crystal & case & method & remark & result \\
\hline
Zn (0001) on top of NiSi2 (110) (fluorite type) & - & r2SCAN+rVV10 & - & ideal work of separation (W_sep) 1.46 J/m²; work of adhesion (capped at twice the metal surface energy) 1.15 J/m²; wetting angle θ 0 °; interfacial separation 2.45 Å \\
ScAs–β-Ga2O3 (100) interface & - & r2SCAN with HSE06 band edges & this method failed its lab check & Schottky barrier Φn 0.17 eV; Schottky barrier Φp 4.02 eV \\
Pt (001) on top of GaPO4 (01−12) (berlinite type) & - & r2SCAN+rVV10 & this method failed a lab check: a work of adhesion's change between two substrates & ideal work of separation (W_sep) 0.90 J/m²; work of adhesion (capped at twice the metal surface energy) 0.90 J/m²; wetting angle θ 130 ° \\
Ta2O5 (110) grown on SnO (001) & - & r2SCAN+rVV10 & - & separation work 0.52 J/m²; shortest interatomic distance across the interface 2.94 Å; interfacial dipole energy 0.82 eV \\
tin substituted for germanium or silicon at the interface of Ge grown on Si(111) & areal density 0.65 × 10¹⁴ cm⁻² & DFT (r2SCAN) & - & energy change on moving the impurity from bulk silicon to the interface -0.07 eV; energy change on moving the impurity from bulk germanium to the interface -0.13 eV; band offset shift (Ge − Si) 0.00 eV \\
amorphous Nb2Sr2O7 on 4H-SiC & - & r2SCAN with hybrid band edges & a learned potential made the glass & valence band offset (barrier for holes from 4H-SiC into Nb2Sr2O7) 2.966 eV \\
VP4–3C-SiC (110) interface & - & r2SCAN with HSE06 band edges & this method failed its lab check & Schottky barrier Φn -0.04 eV; Schottky barrier Φp 2.26 eV \\
Ir3Si (101) grown on Sr3SiO5 (110) & - & r2SCAN+rVV10 & - & shortest interatomic distance across the interface 1.67 Å; interfacial dipole energy 2.49 eV \\
MoP–AlGaN2 (000-1) interface & - & r2SCAN with HSE06 band edges & this method failed its lab check & Schottky barrier Φn -0.90 eV; Schottky barrier Φp 5.09 eV \\
TaB2 (10-11)/cubic GeTe (100) interface & - & r2SCAN+rVV10 with HSE06 band edges & this method failed a lab check: a barrier's change between two metals on one substrate & Schottky barrier Φn 0.37 eV; Schottky barrier Φp -0.09 eV \\
Mg substituting for Al, Ga or In at the In0.5Al0.5P/In0.5Ga0.5P(001) interface & areal density 1.55 × 10¹⁴ cm⁻² & DFT (r2SCAN) & - & ΔE vs. main interface site (Al site, In0.5Al0.5P atomic layer 1) 0.06 eV; energy change on moving the impurity from the main interface site to the In site in the bulk of In0.5Al0.5P 0.22 eV; energy change on moving the impurity from the main interface site to the Al site in the bulk of In0.5Al0.5P 0.12 eV \\
Ta (110)/monolayer SnSe2 junction & - & r2SCAN+rVV10 with HSE06 band edges & the sheet didn't stay whole; this method failed a lab check: a barrier's change between two contacts, against spectra & Schottky barrier Φn 0.625 eV; Schottky barrier Φp 0.81 eV \\
In0.875Ga0.125As0.5625P0.4375/InP interface on InP(001) & - & HSE06+SOC & - & conduction band offset of InP with respect to In0.875Ga0.125As0.5625P0.4375 0.253 eV; valence band offset of In0.875Ga0.125As0.5625P0.4375 with respect to InP 0.323 eV; computed bandgap of In0.875Ga0.125As0.5625P0.4375 0.808 eV; computed bandgap of InP 1.384 eV \\
Rh2Si–Si (111) interface, with Sb segregation & - & r2SCAN with HSE06 band edges & this method failed its lab check & Schottky barrier Φn 0.52 eV; Schottky barrier Φp 0.60 eV \\
Pt (111) on top of TiSi-terminated Ti5Si3 (0001) (Mn5Si3 type) & - & r2SCAN+rVV10 & this method failed its lab check & ideal work of separation (W_sep) 4.95 J/m²; work of adhesion (capped at twice the metal surface energy) 4.20 J/m²; wetting angle θ 0 ° \\
LaMg2 (111) grown on hexagonal GaN (10-10) & - & r2SCAN+rVV10 & - & shortest interatomic distance across the interface 2.64 Å; interfacial dipole energy -0.91 eV \\
Os–CdTe (001) interface & - & DFT (r2SCAN) & - & interfacial energy 2.46 J/m² \\
Zr2Si–Si (100) interface, with N segregation & - & r2SCAN with HSE06 band edges & this method failed its lab check & Schottky barrier Φn 0.39 eV; Schottky barrier Φp 0.73 eV \\
KTaO3/KxAg1−xTaO3 (x = 0.5) interface on La0.5Y0.5Ga0.75In0.25O3(001) & - & a dielectric-dependent hybrid+SOC & this method failed a lab check: barrier for electrons & conduction band offset of K0.5Ag0.5TaO3 with respect to KTaO3 0.090 eV \\
BaZrO3 (110)/GaAs (110) heterostructure & - & r2SCAN+rVV10 with HSE06 band edges & - & valence band offset of BaZrO3 with respect to GaAs -3.31 eV; conduction band offset of BaZrO3 with respect to GaAs 0.06 eV \\
SiSe2 (110)/GeSe (100) heterostructure & - & r2SCAN+rVV10 with HSE06 band edges & - & valence band offset of SiSe2 with respect to GeSe -1.41 eV; conduction band offset of SiSe2 with respect to GeSe -0.08 eV \\
SrTiN2 (001)/t-ZrO2 (001) heterostructure & - & r2SCAN+rVV10 with HSE06 band edges & - & valence band offset of SrTiN2 with respect to ZrO2 3.76 eV; conduction band offset of SrTiN2 with respect to ZrO2 -0.01 eV \\
Cu2HgGeS4 (110)/GdAlO3 (100) heterostructure & - & r2SCAN+rVV10 with HSE06 band edges & 4f levels left out & valence band offset of Cu2HgGeS4 with respect to GdAlO3 1.57 eV; conduction band offset of Cu2HgGeS4 with respect to GdAlO3 -4.18 eV \\
In (101) on top of HfO2 (111) (baddeleyite structure) & - & r2SCAN+rVV10 with HSE06 band edges & - & Schottky barrier Φn 1.42 eV \\